DFT results

r2SCAN gives the (0001) surface of Cu3O2 (R-3m) a work function of 5.38 eV.
r²SCAN, against HSE06's band edges predicts that Ga on Hf's site in Hf3O3N2 (Cmcm) has a donor energy level below the bottom of the conduction band of 3.54 eV, an acceptor transition level relative to the valence band maximum of 1.04 eV and a distance of the deepest charge transition level from the closer band edge of 1.04 eV.